Computed values

Task: estimate the r²SCANh result for NaCl-type strontia.
Answer: magnetic moment 0.00 μB per atom

Task: estimate the rev-vdW-DF2 result for Al2 Mg1 N4 Si1 (I-42m).
Answer: magnetic moment 0.00 μB per atom

Task: estimate the r²SCAN result for Ga1 Ni1 Zr4 (P4/mcc) (remark: the magnetic order is undecided).
Answer: magnetic moment 0.09 μB per atom

Task: estimate the PBEsol result for tantalum monoxide (TaO) (Pm-3m).
Answer: magnetic moment 0.00 μB per atom